BaLa2TiO6 in R32, no. 155 by GGA-PBE (remark: doubtful) => minimum first-shell distance around Ba 2.495 Å, longest Ba–X distance (X = first-shell neighbor) 2.495 Å
Ba2BiTaO6 in I4/m, no. 87 by DFT-LDA (remark: doubtful) => minimum first-shell distance around Ba 2.703 Å
Ba2HfO4 in I4/mmm, no. 139 by GGA-PBE (remark: doubtful) => minimum first-shell distance around Ba 2.693 Å
BaNaAgSnSe4 in C2 by GGA-PBE => minimum first-shell distance around Ba 3.481 Å, longest Ba–X distance (X = first-shell neighbor) 3.530 Å
Ba2SrTi3O9 in Cm, no. 8 by GGA-PBEsol => minimum first-shell distance around Ba 2.757 Å, longest Ba–X distance (X = first-shell neighbor) 2.885 Å